Calculations on C at the Σ11 (113)[1-10] STGB in fcc Cu (1.18 at/nm² of solute) with RPBE (remark: the same calculation in r2SCAN missed its lab check) yield a min. E_seg, E(most stable segregation site) − E(most stable site in bulk Cu) of -0.54 eV.